Computed values

Formula & Space group & Theory & Remark & Shortest F-F distance [Å] & Shortest F-Pt distance [Å] \\
\hline
PtF$_4$ & Fdd2, #43 & rev-vdW-DF2 & has imaginary modes & 2.760 & 1.892 \\